At the HSE06-D3(BJ) on r2SCAN+rVV10 geometries level, a single Br atom on freestanding graphene with one N-substituted nanopore (six-carbon ring removed, all 6 rim C atoms replaced) (remark: r2SCAN+rVV10 missed the one such barrier measured; may not be converged; the atom probably desorbs more easily than it passes; partly strain, at r2SCAN+rVV10's lattice constant) shows a penetration barrier through the sheet from the landing site of 0.96 eV. According to B3LYP-D4/C-PCM with no outer waters, the water-solvated [SbCl2(OH)(H2O)] complex (seesaw, singlet) has a shortest Sb–Cl bond length of 2.451 angstrom, a longest Sb–Cl bond distance of 2.509 angstrom, a Sb–OH bond length of 2.004 angstrom and a Sb–O(water) bond distance of 2.553 angstrom. At the HSE06 (partly with r2SCAN force constants) + T-matrix and Boltzmann transport level, Co on B's site in BN [F-43m] (charge -1, 3 unpaired electrons, no free-carrier scattering, 1e20 defects/cm³) (remark: the same calculation in r2SCAN missed its lab check on dopants that give free carriers; leaves out scattering by the defect's spin or reorientation) shows a mean rate of pure mass-difference scattering of phonons by defects at 3 THz of 0.38 ns⁻¹, a mean rate of pure mass-difference scattering of phonons by defects at 4 THz of 1.4 ns⁻¹, a mean rate of pure mass-difference scattering of phonons by defects at 6 THz of 13 ns⁻¹, a mean rate of pure mass-difference scattering of phonons by defects at 8 THz of 140 ns⁻¹, a mean rate of pure mass-difference scattering of phonons by defects at 12 THz of 160 ns⁻¹ and a mean rate of pure mass-difference scattering of phonons by defects at 16 THz of 69 ns⁻¹. According to rev-vdW-DF2, Ru(CH3)Cl(CO)3 adsorbed on Al-terminated RuAl(100) (remark: some starts fell apart, so it may be short-lived) has a shortest adsorbate-to-substrate Ru–Al bond distance of 2.78 angstrom, a shortest adsorbate-to-substrate O–Al bond distance of 2.08 angstrom, a shortest adsorbate-to-substrate Cl–Al bond distance of 2.32 angstrom, a longest intra-adsorbate Ru-C bond length of 2.19 angstrom, a longest intra-adsorbate C-O bond length of 1.21 angstrom and a d_Ru–Cl of the adsorbed species of 2.61 angstrom. At the PBEsol ΔSCF on HSE06 geometries level, a Si atom (bonded to 2 O at 1.58 to 1.59 Å and 2 N at 1.68 to 1.69 Å; 4.1 Å into the amorphous Si2N2O from the interface) in a stack of Si2N2O layer on the (001) surface of silicon (remark: atoms' shifts narrowly missed their lab check; one small model of the interface; the frozen core made Si's shifts 12% too large in test molecules; includes this model's interface dipole) shows an E_B − ⟨E_B⟩ for Si 2p (average taken inside the Si layer) of 2.32 eV, a Si 2p BE shift due to initial-state effects, relative to the average BE inside the Si of 0.63 eV and a final-state contribution to the Si 2p core-level shift relative to the mean line inside the silicon of 1.69 eV. According to r2SCAN, H_i–Zn_Ga in indium gallium zinc oxide [P2/m] (Ga and Zn ordered in rows, charge 0, Cs symmetry, local vibrational mode: the 3rd highest of 3, a bend or wag of H across its bond to O) has a ν_harm of 809 cm⁻¹ and a harmonic wavenumber after ¹⁶O → ¹⁸O isotopic substitution of one oxygen atom 0.97 Å from the defect's hydrogen of 808 cm⁻¹. At the r2SCAN-D4//ωB97X-D3(BJ) level, the MoO2(NH2) + Cl channel of gas-phase MoO2Cl(NH2) dissociation (remark: not checked against measurements) shows a BDE at 0 K of 4.43 eV. At the HSE06 ΔSCF on r2SCAN geometries level, a Ga atom (neighbours O at 1.83, 1.86 and 1.88 Å; H at 1.57 Å; nearest metal Zn at 2.96 Å; 1.57 Å from the defect) at an O vacancy holding two H (charge +2; as one H on metal and a hydroxyl; the missing O was bonded to 2 Ga and 2 Zn; nearest metals Ga at 1.8 Å, Zn at 2.2 Å, Ga at 2.3 Å, Zn at 2.5 Å and Ga at 3.2 Å) in amorphous Ga-Zn oxide (Ga:Zn = 5:1) (remark: not checked against measurements; a learned potential made the glass; without the cell's charged background, about 0.2 eV higher per unit of positive charge) shows a gallium 2p core-level binding energy minus its mean value in the film without defects of 0.05 eV. According to r2SCAN+rVV10, single Ta adatom on a free-standing h-BN monolayer containing a divacancy (remark: this method missed its lab check) has a depth of the deepest binding site below the free-atom energy (positive if bound) of 10.37 eV, a transition-state energy relative to the isolated atom, for passage through the sheet of -9.45 eV, a most favourable site energy per Ta atom relative to bulk Ta of -2.07 eV, a transition-state energy of through-layer migration, bulk tantalum as reference of -1.15 eV, an energy change from an adatom on the pristine sheet to the most stable site of -9.57 eV and an E_TS for penetration vs. adatom on the pristine sheet of -8.65 eV. According to r2SCAN+rVV10, a Cl atom (in AlCl2; bonded to Al; one of 2 alike) of the adsorbed product of the step Si-H* + AlCl3 → Si-AlCl2* + HCl on H-covered Si(100)-p(2×1) with all dimers doubly occupied (one H per dimer Si) (coverage 0.85 per nm²) (remark: the product may have lower forms) has a chlorine–aluminum bond length of 2.09 angstrom and a Δz above the uppermost heavy atom of the adsorbate-free surface of 3.6 angstrom. According to r2SCAN ΔSCF, O_i–Al_Ga in beta-gallia [C2/m] (charge 0, on the Ga site with 6 O at 1.94 to 2.07 Å and the O site with 3 Ga at 1.84 to 1.94 Å, atom: Al with 6 O at 1.84 to 2.02 Å, part of the defect) (remark: such values missed their lab check, which had only other elements) has an Al 2p core-level binding energy shift relative to substitutional Al on the Ga site in charge state 0 of 0.00 eV, an initial-state term of ΔE_B(Al 2p) (reference: Al on the Ga site, defect charge 0) of 0.02 eV and an Al 2p XPS shift due to final-state effects (referenced to aluminum substituting for gallium in the 0 charge state) of -0.02 eV. At the ωB97M-V//ωB97X-D3(BJ) level, the gas-phase dissociative electron attachment e⁻ + HfCp2(NH2) → HfCp2⁻ + NH2 (remark: not checked against measurements) shows a thermochemical reaction threshold ΔE(0 K) of 4.54 eV.